Calculated properties

Formula, Symmetry, Theory, Result
P4 Pd1 Ru6, No. 187, r2SCAN meta-GGA, absorption of a small sphere in water (400 to 700 nm) 13 μm²/μm³; absorption of a small sphere in water (700 to 1350 nm) 4.8 μm²/μm³
B4 Fe2 Mg1, No. 71, r2SCAN meta-GGA, "electrons per atom (filled shells, Fe 3d) 6.7; band centre from the Fermi level (filled shells, Fe 3d) -3.13 eV; electrons per atom (filled shells, B 2p) 2.8; band centre from the Fermi level (filled shells, B 2p) -4.98 eV"